cubic CsPbBSe3 [P213] | an optimally tuned hybrid (PBE-based, with a spin-orbit correction) | calculated lowest direct band gap minus fundamental band gap from the optimally tuned hybrid: 0.00 eV
monoclinic LaCuSb2O5 [Pc] | r2SCAN+rVV10 | calculated direct gap Eg^dir: 1.57 eV